formula	case	functional	Wiberg bond order from Hf to the ligand's phosphoryl O	minimum hafnium–hydroxide Wiberg bond index	highest WBI among the Hf–OH bonds	minimum Hf–water Wiberg bond order	WBI_max(Hf–OH₂)
aqueous [Hf(H2P2O7)(OH)2(H2O)4]	capped trigonal prismatic, singlet, ligand bound by 1 phosphoryl O, protonated at phosphoryl O ×2; ligand, in any protonation state: pyrophosphate	ωB97M-V/SMD//B3LYP-D4 with no outer waters	0.48	0.81	0.84	0.34	0.40